Q: What does MACE-MPA-0 (machine-learned potential) give for SrBiAs (strontium bismuth arsenide) (Cmcm)?
A: The V/N is 30.9 Å^3/atom.

Q: What does DFT-HSE06 give for the Sr-Pd-Zn-Al compound Sr2Pd3ZnAl4 (P-4m2)?
A: The V/N is 20.4 Å^3/atom.

Task: estimate the GAM result for Ba2SrNBi (P4/mmm).
Answer: V/N 34.7 Å^3/atom

Task: estimate the DFT-HSE06 result for Y2LuScO6 (yttrium lutetium scandium oxide) (P21/c).
Answer: V/N 12.9 Å^3/atom

Task: estimate the PET-MAD-S 1.6 (machine-learned potential) result for ordered AlAs0.5Sb0.5 (R-3m).
Answer: V/N 20.9 Å^3/atom

Task: estimate the DFT-r2SCAN result for GaAl3N3As (Pm).
Answer: V/N 13.1 Å^3/atom

Task: estimate the MACE-MPA-0 (machine-learned potential) result for the Ru-Cu-Al compound Ru3CuAl6 (Amm2).
Answer: V/N 13.7 Å^3/atom

Q: What does SevenNet-l3i5 (machine-learned potential) give for ordered CaAlSi0.5Ge0.5O4F (C2)?
A: The V/N is 11.5 Å^3/atom.

Q: What does DFT-PBEsol give for FrAsSe3 (P21)?
A: The V/N is 33.6 Å^3/atom.

Task: estimate the MACE-MPA-0 (machine-learned potential) result for the V-Al compound V8Al (I4/mmm).
Answer: V/N 13.5 Å^3/atom

Q: What does DFT-r2SCAN give for ordered GaAs0.5Sb0.5 (P21)?
A: The V/N is 21.0 Å^3/atom.

Q: What does DFT-r2SCAN give for ordered Ge0.75Si0.25O2 (P2/m)?
A: The V/N is 8.9 Å^3/atom.

Task: estimate the DFT-r2SCAN result for NaAg5As2S8 (Pm).
Answer: V/N 23.0 Å^3/atom

Q: What does DFT-PBEsol give for Ta4V4GaGe3 (tantalum vanadium gallium germanide) (P2/m)?
A: The V/N is 14.8 Å^3/atom.

Task: estimate the PET-OMat-S (machine-learned potential) result for InNiO3 (indium nickel oxide) (R3c).
Answer: V/N 11.2 Å^3/atom

Q: What does MACE-MPA-0 (machine-learned potential) give for Nb6CuAsP (P-6)?
A: The V/N is 16.2 Å^3/atom.

Q: What does PET-OMat-S+D3(BJ) (machine-learned potential) give for RbPt2Se2S (C2/m)?
A: The V/N is 25.2 Å^3/atom.

Q: What does EAM (force field) give for Ti2Ta2Co4Al5Ni3 (Cm)?
A: The V/N is 14.3 Å^3/atom.

Q: What does DFT-r2SCAN give for the La-Au-Cu compound La2AuCu (Pmn21)?
A: The V/N is 26.4 Å^3/atom.

Task: estimate the MACE-MPA-0 (machine-learned potential) result for the Ag-Al compound Ag6Al (R-3).
Answer: V/N 17.6 Å^3/atom

Q: What does DFT-r2SCAN give for the Ir-Fe-Ni compound Ir3Fe3Ni (Cmcm) (remark: not the ground state; doubtful)?
A: The V/N is 12.9 Å^3/atom.

Task: estimate the r2SCAN+D3(BJ)+SOC result for ordered Ta0.5Nb0.5Zn (P4mm).
Answer: V/N 16.3 Å^3/atom

Q: What does DFT-HSE06 give for the Co-Pt-Al compound CoPt3Al4 (R3)?
A: The V/N is 13.9 Å^3/atom.

Q: What does DFT-r2SCAN give for HfTaNb (P4/nmm)?
A: The V/N is 19.4 Å^3/atom.

Task: estimate the DFT-r2SCAN result for ordered Sr1.5Ca1.5V2O7 (Cmmm).
Answer: V/N 11.8 Å^3/atom

Task: estimate the DFT-PBEsol result for UVC2 (uranium vanadium carbide) (Pnma).
Answer: V/N 11.6 Å^3/atom

Task: estimate the DFT-r2SCAN result for Mo12RhPb3 (Fm-3).
Answer: V/N 16.7 Å^3/atom

Q: What does PET-OMat-S (machine-learned potential) give for V3Al (P4/mmm)?
A: The V/N is 14.0 Å^3/atom.

Q: What does MACE-MPA-0 (machine-learned potential) give for YCu2O4 (yttrium copper oxide) (I41/a)?
A: The V/N is 11.3 Å^3/atom.

Task: estimate the DFT-r2SCAN result for ScIn3S6 (scandium indium sulfide) (P21/m).
Answer: V/N 21.0 Å^3/atom

Q: What does vdW-DF2 give for Sn2GeBr6 (P-31m)?
A: The V/N is 36.6 Å^3/atom.

Q: What does SevenNet-l3i5 (machine-learned potential) give for Cs3AgAuI (cesium silver gold iodide) (C2/c)?
A: The V/N is 56.0 Å^3/atom.